Within r2SCAN on r2SCAN+rVV10 geometries, a surface W atom (bonded to 10 W, and to Al of the adsorbate; level with the adsorbate-free surface's top heavy atom) beside intact adsorbed AlCl3 on bare W(110) slab (coverage 0.88 per nm²) (remark: at best metastable, as a reacted form is lower) is found to have a net Bader charge of the tungsten atom in the ground state of -0.40 e and a Bader charge of W with the core hole (hole charge included) of -1.05 e.